Simulation summary

[r²SCAN] Ti2VW [F-43m], (110) surface: specific surface energy = 2.21 J/m2
[r²SCAN] NaMgBi [Pbca, no. 61], (010)-oriented surface: specific surface energy = 0.42 J/m2
[r²SCAN] AcHO [F-43m], (211) surface: specific surface energy = 0.96 J/m2
[r2SCAN+U] LiCr(CO₃)₂ [R-3, no. 148], (0001)-oriented surface: specific surface energy = 0.41 J/m2
[r²SCAN] HfZr2O [Pnna], (011) surface: specific surface energy = 1.92 J/m2
[r²SCAN] Ho2O2(SO4) [C2/c], (110) surface: specific surface energy = 0.95 J/m2
[r²SCAN] Ge2SeS [Pmc21], (010) surface: specific surface energy = 0.17 J/m2
[r2SCAN+rVV10] In₄Bi₃ [I-43d, no. 220], (321)-oriented surface: specific surface energy = 0.52 J/m2
[r2SCAN+rVV10] BPH₆ [R3, no. 146], (02-21)-oriented surface: specific surface energy = 0.25 J/m2
[r²SCAN] KNaTa2Si4O14 [Pc], (100) surface (remark: may be polar): specific surface energy = 0.69 J/m2
[r²SCAN] Ca₂Pd₂Zn [Immm, no. 71], (001)-oriented surface: specific surface energy = 0.80 J/m2
[PBEsol] Ca2Mo2C3 [C2/m], (10-1) surface: specific surface energy = 1.52 J/m2